First-principles data

Compound & Space group & System & Method & Remark & min. Ga–1NN distance [Å] \\
\hline
triclinic MgGa₂SSe₃ & P1 & +2% axial strain in the [001] direction & HSE06 & doubtful: two programs disagree under PBEsol & 2.301 \\